Calculated properties

D019 YAl3 (P63/mmc) by PBEsol → phonon-limited in-plane resistivity ρab at room temperature 24.59 μΩ cm, ρph(300 K) along c 11.61 μΩ cm, electron-phonon coupling strength λ 0.287, average distance an electron travels between collisions at room temperature 10.39 nm
Tl3BiTe4 (I4/mmm) by LDA → lowest zone-centre optic mode frequency (negative when imaginary) 22.25 cm⁻¹
ordered TiGe0.5Si1.5 (Cm) by HSE06 (remark: doubtful: it includes the strain energy of another functional's geometry) → formation enthalpy -0.34 eV/atom
PdGe (P2_13) by PET-OMAD-S (machine-learned potential) → lowest zone-centre optic mode frequency (negative when imaginary) 60.89 cm⁻¹
AlSr2GeP (P2_1/m) by PET-OMAD-S (machine-learned potential) → Hill shear modulus 23.22 GPa, polycrystalline Young's modulus (Hill) 59.13 GPa, νH 0.273, speed of sound (longitudinal, polycrystalline) 4.377 km s⁻¹, transverse wave speed cT in a polycrystalline solid 2.445 km s⁻¹, Debye characteristic temperature from elastic data 273.0 K
Al5N2P2Sb (R3m), on the lattice of Ga5N2P2Sb by r2SCAN → average nearest-neighbor distance ⟨dNN⟩ 2.139 Å, average distance from the Al site to its first coordination shell 2.190 Å
chalcopyrite GaAgSe2, +2.4% uniaxial strain along [110], other dimensions held by HSE06 → calculated band-gap energy 1.34 eV; vs experiment: unstrained GaAgSe2 (chalcopyrite, I-42d): band gap 1.82 eV
ZnMgFr2I6 (P-3m1) by PBEsol → bulk elastic modulus 13 GPa